Computed values

- CsAsH2 in Amm2, #38, gap: HSE06, wavelength: 589, thickness: 500: r²SCAN+rVV10 with independent particles and HSE06's gap, at 589 nm index of refraction at λ = 589 nm (if hν is below the direct bandgap) 2.08, birefringence at 589 nm (if below the direct band gap) 0.041
- RbInSi2S6 in I4/mcm, gap: HSE06, wavelength: 589, thickness: 500: r²SCAN+rVV10 with independent particles and HSE06's gap, at 589 nm index of refraction at λ = 589 nm (if hν is below the direct bandgap) 2.08, birefringence at 589 nm (if below the direct band gap) 0.223
- B3AsSe6 in Pa-3, #205, gap: HSE06, wavelength: 589, thickness: 500: r²SCAN with independent particles and HSE06's gap, at 589 nm index of refraction at λ = 589 nm (if hν is below the direct bandgap) 2.34, birefringence at 589 nm (if below the direct band gap) 0.000
- GeS2 in Cmc21, #36, gap: HSE06, wavelength: 589, thickness: 500: r²SCAN with independent particles and HSE06's gap, at 589 nm index of refraction at λ = 589 nm (if hν is below the direct bandgap) 2.42, birefringence at 589 nm (if below the direct band gap) 0.046
- Sn2InCl5 in P21/c, #14, gap: HSE06, wavelength: 589, thickness: 500: r²SCAN+rVV10 with independent particles and HSE06's gap, at 589 nm index of refraction at λ = 589 nm (if hν is below the direct bandgap) 2.36, birefringence at 589 nm (if below the direct band gap) 0.073
- KAgI2 in Cmc21, gap: HSE06, wavelength: 589, thickness: 500: r²SCAN+rVV10 with independent particles and HSE06's gap, at 589 nm index of refraction at λ = 589 nm (if hν is below the direct bandgap) 2.06, birefringence at 589 nm (if below the direct band gap) 0.028
- SeO2 in P42/mbc, gap: HSE06, wavelength: 589, thickness: 500: r²SCAN+rVV10 with independent particles and HSE06's gap, at 589 nm index of refraction at λ = 589 nm (if hν is below the direct bandgap) 2.03, birefringence at 589 nm (if below the direct band gap) 0.104
- ZnAl2S4 in R-3m, gap: HSE06, wavelength: 589, thickness: 500: r²SCAN with independent particles and HSE06's gap, at 589 nm index of refraction at λ = 589 nm (if hν is below the direct bandgap) 2.35, birefringence at 589 nm (if below the direct band gap) 0.076
- B2O3-II, gap: HSE06, wavelength: 589, thickness: 500: r²SCAN with independent particles and HSE06's gap, at 589 nm index of refraction at λ = 589 nm (if hν is below the direct bandgap) 1.67, birefringence at 589 nm (if below the direct band gap) 0.020
- Sn2Cs2O3 in I4/mmm, #139, gap: G0W0, wavelength: 589, thickness: 500: r²SCAN+rVV10 with independent particles and G0W0's gap, at 589 nm index of refraction at λ = 589 nm (if hν is below the direct bandgap) 2.06, birefringence at 589 nm (if below the direct band gap) 0.009
- AuKTe in Pmma, #51, gap: HSE06, wavelength: 589, thickness: 500: r²SCAN+rVV10 with independent particles and HSE06's gap, at 589 nm index of refraction at λ = 589 nm (if hν is below the direct bandgap) 2.65, birefringence at 589 nm (if below the direct band gap) 0.974
- NaCuCO3 in P21/m, gap: HSE06, wavelength: 589, thickness: 500: r²SCAN with independent particles and HSE06's gap, at 589 nm index of refraction at λ = 589 nm (if hν is below the direct bandgap) 1.90, birefringence at 589 nm (if below the direct band gap) 0.345
- ThLi2Cl6 in P-31m, #162, gap: HSE06, wavelength: 589, thickness: 500: r²SCAN+rVV10 with independent particles and HSE06's gap, at 589 nm index of refraction at λ = 589 nm (if hν is below the direct bandgap) 1.80, birefringence at 589 nm (if below the direct band gap) 0.002
- GaS in C2/m, #12, gap: HSE06, wavelength: 589, thickness: 500: r²SCAN+rVV10 with independent particles and HSE06's gap, at 589 nm index of refraction at λ = 589 nm (if hν is below the direct bandgap) 2.58, birefringence at 589 nm (if below the direct band gap) 0.267
- CaS2C2N2 in C2/c, #15, gap: own, wavelength: 589, thickness: 500: r²SCAN with independent particles and r²SCAN's gap, at 589 nm index of refraction at λ = 589 nm (if hν is below the direct bandgap) 2.16, birefringence at 589 nm (if below the direct band gap) 0.660